Computed values

Mg4SeTe3 in P3m1 (-0.5% biaxial strain in the (0001) plane) was studied in DFT-PBE, where its lattice parameter along the a axis equals 4.497 Å, its lattice parameter c equals 14.74 Å, its calculated density equals 3.596 g cm⁻³, its average distance from each atom to its closest neighbor equals 2.722 Å, its shortest Se–neighbor distance in the first coordination shell equals 2.590 Å and its distance from selenium to the furthest atom in its first coordination sphere equals 2.683 Å.
Within DFT-PBE, Sr2TiSnO6 in P4mm, tetragonal ((001)-plane biaxial strain: +2.25%, cell clamped out of plane) is found to have an orientationally averaged effective hole mass (harmonic average) of 1.140 m0.
Within DFT-PBEsol, Li4ScNbN4 in P2/m, monoclinic ([100] axis strained by -3%, remaining dimensions unchanged) is found to have an electron band mass of 0.61 m0.
Within DFT-PBE, CuPt-ordered GaP0.5As0.5 in R3m, rhombohedral (under biaxial strain of -0.75% in the (11-20) plane) is found to have a calculated E_g (direct) of 0.722 eV. In the lab, GaP0.5As0.5 (alloy, F-43m) shows a smallest direct gap of 2.04 eV (polycrystal, 1e+17 carriers per cm³, 300 K, electroreflectance).